Computed values

1. amorphous In-Ga-Zn oxide (In:Ga:Zn = 1:1:2), Zn atom (bonded to 4 O; 3.64 Å from the defect) at an O vacancy (charge 0; the missing O was bonded to 1 Ga and 2 Zn; nearest metals Zn at 1.6 Å, Ga at 1.6 Å, Zn at 2.1 Å, Zn at 3.3 Å and Ga at 3.3 Å): DFT-r2SCAN (remark: not checked against measurements; a learned potential made the glass; includes a lasting rearrangement of the glass; with the core hole its sign may differ) ΔEB(Zn 1s, initial state) with respect to the pristine-film Zn average 0.37 eV, initial-state Zn 1s core-level binding energy shift relative to the same atom in the defect-free structure 0.44 eV
2. organosilicate glass (SiCOH) with 25% of the bridging O atoms replaced by CH2 (Si32C16O48H32 supercell), reaction Si-O + CH3OH → Si-OCH3 + H-O of one molecule with one Si-O bond, lowest among the bonds of this kind examined: r2SCAN on r2SCAN+rVV10 geometries (remark: the same calculation in r2SCAN+rVV10 missed its lab check on reaction energies; the glass is a bond-switching model) ΔrE relative to the infinitely separated molecule and glass, negative if exoergic 0.05 eV
3. OH(ads) on CO-precovered Ir(211) with a CO areal density of 9.1 × 10^14 cm⁻², cell cross-section 1.09 nm^2: rev-vdW-DF2 (remark: this method missed its lab check on clean surfaces) formation energy (reference species: H2O(g), H2(g)) 0.37 eV, ΔΔE_ads vs. clean surface (positive = weaker binding) 1.06 eV
4. beta-Ga2O3 in C2/m, Sn on Ga's site next to a vacancy of O, on the Ga site with 6 O neighbours at a mean 2.00 Å and the O site with 4 Ga neighbours at a mean 2.01 Å, net spin 1 μB at charge +2 and 0 μB at charge +1, in a metastable form at charge +2 and +1: DFT-r2SCAN (remark: one charge is never the lowest (negative U); the pair isn't bound at some charges) ΔQ (+2/+1) 4.20 amu^½ Å, maximum ionic displacement between the +2 and +1 charge states 0.34 angstrom
5. sp²-bonded amorphous BN, reaction B-N + HBr → B-Br + H-N of one molecule with one B-N bond, single site chosen for a low-energy product: bond length 1.48 Å, B under attack bound to 3 N, departing N bound to 3 B with angles of 102° and 143° to that bond: PBE0-D3(BJ) on r2SCAN+rVV10 geometries (remark: the same calculation in r2SCAN+rVV10 missed its lab check on reaction energies; the glass is a bond-switching model; other bonds change too; the molecule splits at another bond first) ΔrE relative to the infinitely separated molecule and glass, negative if exoergic -2.15 eV
6. fluorinated monoclinic HfO2(-111), with 18.3 F per nm², ligand transfer F* + Al(CH3)3 → CH3* + AlF(CH3)2, which hands CH3 to a top Hf atom (originally bonded to 5 F and 3 O; already with 1 CH3 in place of as many F), 1.31 nm² cell: r2SCAN+rVV10 (remark: not checked against measurements; the starting surface has a lower form; the surface is metastable, as it has a lower form) adsorption energy E_ads prior to reaction, with negative values for exothermic adsorption -0.83 eV, reaction energy from the separated reactants to the separated products, in the surface's lowest form found 0.66 eV
7. hydroxylated monoclinic ZrO2(-111) with 2.3 terminal OH, 2.3 bridging OH and 2.3 H2O per nm², etch step *Zr + *OH + HF(g) + NH3(g) → *Zr-F + H2O(g) + NH3(g) (HF turning OH into H2O, with NH3 as the proton's relay), supercell cross-section 1.33 nm²: RPBE//r2SCAN+rVV10 (remark: not checked against measurements) simultaneous adsorption energy of both reactant molecules (below zero when bound) -1.08 eV, energy of reaction for infinitely separated reactants and products -0.37 eV, ΔEr for the most favorable site identified (isolated reactants → isolated products) -0.57 eV
8. a-GaZnO (Ga:Zn = 5:1), Ga atom (bonded to 4 O and 1 H; to 6 O without the defect; 2.13 Å from the defect) at an O vacancy holding one H (charge +1; as H on metal; the missing O was bonded to 3 Ga; nearest metals Ga at 1.8 Å, Ga at 2.3 Å, Ga at 3.1 Å, Zn at 3.1 Å and Ga at 3.5 Å): HSE06 on r2SCAN geometries (remark: such values missed their lab check; a learned potential made the glass; the sign means little, as η is near 1) ⁷¹Ga quadrupole coupling C_Q (eQV_zz/h) 17.4 MHz
9. regular Si-Si bond with added H and OH near the interface of SiO2 on Si0.75Ge0.25(001) strained to Si, 1.6 Å from interface 1 on the Si0.75Ge0.25 side: TASK (remark: one site in one model; one charge is only metastable; a lower structure may be missing; its depth differs with its charge; the same calculation in HSE06 missed its lab check) ε(+2/+1) − E_VBM, Si0.75Ge0.25 -0.67 eV, ε(+2/0) − E_VBM, Si0.75Ge0.25 -0.57 eV, ε(+1/0) − E_VBM, Si0.75Ge0.25 -0.48 eV
10. Bi monomer at a close-packed step on Mo(110): DFT-PBEsol total-energy difference, adatom at the base of the step minus adatom on the terrace -0.492 eV
11. B diffusion into the Ru(10-10) surface, 1.4 B/nm², most stable surface site → most stable subsurface site within the top 2.15 Å: RPBE + harmonic transition-state theory on rescaled rev-vdW-DF2 geometries and vibrations (remark: not checked against measurements) decadic logarithm of the 200 °C rate coefficient in s⁻¹ -2.0, decadic logarithm of the 300 °C rate coefficient in s⁻¹ 0.6, decadic logarithm of the 400 °C rate coefficient in s⁻¹ 2.4
12. fluorinated monoclinic HfO2(-111), with 18.3 F per nm², reaction Hf* + 4 F* + 2 HCl(g) → Hf vacancy + HfF2Cl2(g) + 2 HF(g) at a top Hf atom (originally bonded to 6 F; already out on the surface, 6.3 Å from its lattice site), in a rebuilt form of the surface, 1.31 nm² cell: HSE06-D3(BJ)//r2SCAN+rVV10 (remark: r2SCAN+rVV10 missed its lab check on which materials etch; the surface has many rebuilt forms, and lower ones may exist; the surface is metastable, as it has a lower form) overall reaction energy per atom removed 2.71 eV
13. α-cristobalite SiO2(101) with 4.9 single silanols per nm², band of the Si-O stretch of OH bonded to Si and Y (one mode per cell) at the reacting site after the step Y-O-H* + HfCl4 → Y-O-HfCl3* + HCl (earlier: YCp3 binds at O-H and loses Cp as CpH, then H2O replaces the grafted group's Cp with OH, releasing CpH (twice)), 1.6 nm² cell: DFT-PBEsol (remark: not checked against measurements; another conformer than in r2SCAN+rVV10; one OH had gained or lost an atom beforehand, which the equation doesn't show; the product may have lower forms; rough, from few k-points) IR intensity per cell summed over both in-plane directions 51 km/mol
14. tetragonal TiO2 in I41/amd, anatase structure, uniaxial tension along [100], all other stress components relaxed: DFT-r2SCAN (remark: past the first instability in r2SCAN) lateral strain normal to both the tensile axis and [010] at 20% elongation -3.2 %, lateral strain normal to both the tensile axis and [010] at 22.5% elongation -3.2 %, lateral strain normal to both the tensile axis and [010] at 25% elongation -3.1 %, lateral strain normal to both the tensile axis and [010] at 27.5% elongation -3.0 %
15. tetragonal TaAl3 in I4/mmm, D0₂₂, (001)[010] shear, other stress components relaxed: DFT-r2SCAN linear-elastic shear modulus 118 GPa
16. α-Al2O3 (0001) (hydroxylated, bridging OH: 15.3 nm⁻²), N atom (in C4H13N2Si; bonded to 2 C and Si; accepting an H bond from O; one of 2 alike) of the adsorbed product of the step O-H* + SiH(NMe2)3 → O-SiH(NMe2)2* + HNMe2, adsorption density 0.73 nm⁻²: PBEsol ΔSCF on r2SCAN+rVV10 geometries (remark: not checked against measurements; the product may have lower forms) chemical shift ΔEb of the N 1s core level relative to N with 2 C and one Si as bonded neighbours in an isolated HSi(NMe2)3 molecule -0.79 eV
17. reaction Rh(EtCp)(cod)* → Rh(cod)* + (EtCp)* on Rh(211) precovered with 1.1 (EtCp) per nm², 1.78 nm² cell, cod: 1,5-cyclooctadiene: r2SCAN+rVV10//rev-vdW-DF2 (remark: the same calculation in rev-vdW-DF2 missed its lab check on clean surfaces' barriers; the slab's lower magnetic state isn't used) transition-state energy relative to the gas-phase reactant -3.04 eV
18. β-Si3N4, H–Ti complex (H_i–Ti_Si), total spin moment of 1 μB in the -2 charge state and 0 μB in the -3 charge state, with a metastable structure in the -2 charge state: HISS (remark: the pair isn't bound at some charges) ΔQ (-2/-3) 2.12 amu^½ Å, maximum ionic displacement between the -2 and -3 charge states 0.18 angstrom
19. decomposition of SiI3CH3* into SiI2CH3* and I* over the Mo/Si-terminated (110) facet of MoSi2 in its tetragonal phase: harmonic transition-state theory on rev-vdW-DF2 (remark: this method missed its lab check on barriers; the saddle has no imaginary mode on a rigid slab; the barrier may be too low, as DFT didn't follow the whole path; an earlier saddle may be higher) log10 of the forward rate coefficient in s⁻¹ at 200 °C 9.8, log10 of the forward rate coefficient in s⁻¹ at 300 °C 10.3, log10 of the forward rate coefficient in s⁻¹ at 400 °C 10.7, log10 of the reverse rate coefficient in s⁻¹ per surface site at 300 °C, for unit coverages of the reacting species 3.2, log₁₀ of the surface reaction probability per collision from the gas phase at 300 °C 0.0
20. SnSSe (S-Sn-Se from the bottom) on ZrS2 bilayer in AbC BcA stacking, site letters run upward, cations lowercase and anions uppercase, layers constrained to equal in-plane lattice constants: optB86b-vdW (remark: not checked against measurements) valence band edge Ev relative to the vacuum above the top surface -5.967 eV, conduction band minimum relative to the top vacuum level -5.289 eV
21. w-AlN, vacancy–B complex (Va_Al–B_Al), q = -1, S = 1, approximate C1 symmetry: DD-PBE0 on HSE06 geometries integrated spin density summed over all Al sites 0.01 electrons, integrated spin density summed over all B sites -0.01 electrons, integrated spin density summed over all N sites 2.00 electrons
22. an As vacancy near the interface of Al2O3 on As-terminated In0.5Ga0.5As(001), 1.1 Å into the In0.5Ga0.5As from interface 1, the upper As-terminated (001) face of In0.5Ga0.5As against Al2O3, at a site bonded to 1 Al + 1 Ga + 1 In: TASK (remark: one site in one model; a metastable level in HSE06; not converged with the cell's size; the same calculation in HSE06 missed its lab check) ε(+3/+2) − E_VBM, In0.5Ga0.5As 0.24 eV
23. Cu cluster with 3 atoms on H-covered Si(111), at one H per top Si atom: r2SCAN+rVV10 (remark: this method missed its lab check; reactions weren't searched for, so a lower one may exist) energy of the configuration with broken surface bonds relative to the lowest-energy intact one -1.19 eV
24. Si0.5Ge0.5(100)-(2×1), with one Cl on each dimer atom, one impact of a neutral 25 eV Ar atom, incident along the normal, aimed at a point 0.1 Å from the highest Si atom, on a line that passes 0.64 Å from Cl 1.9 Å above the top and 0.10 Å from Si at the top, slab at 0 K, depths below the host's highest atom, negative above it: r2SCAN molecular dynamics (remark: one trajectory, not a mean) projectile KE after 1.2 fs 25.01 eV, projectile KE after 7.1 fs 24.93 eV, projectile KE after 13 fs 23.98 eV, projectile KE after 19.3 fs 18.23 eV, projectile KE after 25.6 fs 7.65 eV, projectile KE after 29.6 fs 4.91 eV
25. ScI3 on the Al/Sc-terminated (111) surface of Al3Sc at an initial CH3 coverage of 8.6 nm⁻², cell cross-section 1.16 nm^2: rev-vdW-DF2 net Bader charge of the adsorbate -0.07 e, adsorption-induced work function shift Δφ 1.20 eV, highest unscaled harmonic adsorbate frequency ω_max 294 cm⁻¹
26. shorted FeCAP made of (001)-oriented Pca21 Hf0.5Zr0.5O2 and (100)-oriented, oxygen-terminated RuO2 electrodes, 8 cation planes thick, ordered alloy, rutile RuO2 strained to fit the film, abrupt single-domain model, polarization counted from cubic fluorite, with 1 O added for each outermost cation at its top interface, polarized away from the top interface: r2SCAN+rVV10 (remark: not checked against measurements; sensitive to spin; sensitive to spin in the reference capacitor; the reference film became distorted at an interface) electron barrier shift ΔΦe at the upper interface (nonstoichiometric minus stoichiometric) 0.21 eV
27. subsurface interstitial F under the Si/Ti-terminated C54-TiSi2(131) surface, axis order a < b < c, 1.4 F·nm⁻², most stable subsurface site within the first 2.15 Å: rev-vdW-DF2 (remark: a host atom moved far off its site; metastable, as a structure with a displaced host atom lies lower) height of F relative to the top atomic plane of the clean surface -0.90 angstrom, F–Si nearest-neighbour distance 1.97 angstrom, F–Ti nearest-neighbour distance 2.04 angstrom, Bader charge of the fluorine atom -0.87 e
28. the reaction Si3H8* + F* → SiH3SiH2SiH2* + HF* on Si-terminated TaSi2(10-12) precovered with 15.7 F per nm², 1.53 nm² cell: optB88-vdW//rev-vdW-DF2 (remark: the same calculation in rev-vdW-DF2 missed its lab check on clean surfaces' barriers; the surface itself rearranges; the layer rearranges into a lower form than its reference; an adsorbed state may be short-lived; it may split as it lands; the layer rearranges into a higher form than its reference, and a lower one may exist; the layer has a lower arrangement that the search missed; the barrier may be far too high, as the path may not begin at the reactant's lowest pose; the search may have missed a lower arrangement of the layer; may include a further rebuilding of the surface) activation energy Ea (reference: reactants adsorbed separately) 3.59 eV
29. cubic RhAl in Pm-3m, Mo dopant on an Al site (Mo_Al): PBEsol on r2SCAN geometries (remark: not checked against measurements) solution energy of Mo relative to bulk Mo and bulk Al 3.69 eV
30. the aqueous cleavage of the Si-Si bond of SiH2(OH)-SiH3 (a cluster model of silicon) by acid hydrolysis with H3O⁺, 3 further explicit waters, etchant at 1 mol/L, direct path with no adduct: DLPNO-CCSD(T)/CBS//B3LYP-D4 plus ωB97M-V/SMD solvation (remark: this method missed its lab check; probably too high, as the hydronium must stay beside the bond) Gibbs free energy of the reactant complex relative to the separated reactants at 25 °C 32.5 kJ mol⁻¹, free energy of activation (ΔG‡) measured from the separate reactants for Si-Si bond rupture accompanied by Si-O bond formation and 3 hydrogen transfers at 25 °C 163.3 kJ mol⁻¹, relative free energy of the product complex (PC) at 25 °C, with the sum of the isolated reactants set to zero -60.1 kJ mol⁻¹
31. wurtzite GaN in P63mc, Al on Ga's site next to P on N's site, net spin 1 μB at charge +1 and 0 μB at charge 0: DFT-HSE06 (remark: the pair isn't bound at some charges) ΔQ (+1/0) 1.26 amu^½ Å, maximum ionic displacement between the +1 and 0 charge states 0.07 angstrom
32. S/InAs(110) (single adatom, bare surface): HSE06+D3(BJ)//r2SCAN+rVV10 (remark: not checked against measurements) adsorption energy referenced to the isolated gas-phase atom (negative if bound) -3.141 eV